First-principles data

compound; system; theory; remark; core-level P 2p3/2 binding-energy shift (relative to P bonded to 3 Cl in gaseous PCl3) [eV]
bare α-Al2O3(0001); P atom (bonded to 3 Cl, and to Al of the surface) of intact adsorbed PCl3, coverage 0.73 per nm²; PBEsol ΔSCF on r²SCAN+rVV10 geometries; "not checked against measurements; at best metastable, as a reacted form is lower; less sure, as electrons probably drifted into a level that the hole pulls down"; -0.49